Formula & System & Method & Remark & Result \\
\hline
InGaZnO$_{4}$ (amorphous, bare surface) & surface Zn atom (bonded to 3 O, and to Cl of the adsorbate; 1.7 Å below the adsorbate-free surface's top heavy atom) beside intact adsorbed ZrCl4, areal coverage of 0.86 per square nanometer & r2SCAN on r2SCAN+rVV10 geometries & one small patch, and a learned potential made the glass & Zn Bader charge (ground state) 1.25 e; Bader charge of Zn with the core hole (hole charge included) 1.83 e \\
α-quartz SiO$_{2}$ & $\mathrm{C_{O}}$ center, charge 0, spin 1, about C1 symmetry, nucleus: O with 2 Si at 1.61 to 1.62 Å, 2.73 Å from the atom with the most spin & HSE06 hybrid DFT & - & ¹⁷O A$_{iso}$ -12.3 MHz; ¹⁷O dipolar hyperfine coupling T (A∥ = a$_{iso}$ + 2T) -2.12 MHz; oxygen-17 quadrupole coupling constant (QCC) -5.11 MHz; η 0.19; ∫(ρ↑ − ρ↓) dV over the atom's Voronoi cell 0.033 electrons; local s-channel spin population (PAW-sphere projection) 0.003 electrons \\
full-Heusler ScPt$_{2}$Sn & r²SCAN geometry & HSE06 hybrid DFT & the lattice has imaginary phonons at 295 K in one or more functionals & specific Sharvin conductance, (001) plane 0.647 ×10¹⁵ S/m²; specific Sharvin conductance, (110) plane 0.683 ×10¹⁵ S/m²; specific Sharvin conductance, (111) plane 0.698 ×10¹⁵ S/m² \\
clean ruthenium (0001) surface & RuO4 adsorbed on a full inhibitor layer of acetylacetone (enol) (bound by Hacac → C5H7O2* + ½ H2; 2.5 per nm²), less one molecule per cell,, surface cell area 1.57 nm² & r2SCAN+rVV10 & not checked against measurements & E$_{ads}$ of the molecule (negative = bound) -4.53 eV \\
hydroxylated monoclinic HfO2(-111), with 2.3 terminal OH and 2.3 bridging OH per nm² & band of the rock of CH3 bonded to Si (mixed with the bend of OH bonded to two Hf; antisymmetric Si-C stretch of CH3 bonded to Si; the 2nd highest in wavenumber of 3 such; 2 modes per cell) at the reacting site after the step O-H* + SiMe3Cl → O-SiMe3* + HCl, 1.3 nm² cell & rev-vdW-DF2 & not checked against measurements; the product may have lower forms & IR intensity per cell with the field normal to the surface 3.1 km/mol \\
Si(111) with a full top-site H termination (one H per top Si atom) after adsorbing 1.7 HCl per nm² & removal of one surface atom as SiCl2(g), 1.15 nm² supercell & HSE06//r2SCAN+rVV10 & not checked against measurements; a rebuilt layer, which a real surface needn't reach; an upper bound & E$_{rem}$, lowest value among the sites found, any ligands sourced from the surface 4.35 eV \\
gas-phase dissociative ionization e⁻ + Si(OH)(OtBu)3 → Si(OtBu)3⁺ + OH + 2 e⁻ & - & r2SCAN-D4//ωB97X-D3(BJ) & not checked against measurements & thermodynamic threshold (T = 0 K) 11.08 eV \\
O⁻ formation from gaseous CuO$_{2}$ by electron-induced ion-pair dissociation, leaving CuO⁺ & - & r2SCAN-D4//ωB97X-D3(BJ) & not checked against measurements; the double hybrid and the other functionals disagree; a ground state's spin is unsure & thermodynamic threshold (T = 0 K) 11.19 eV \\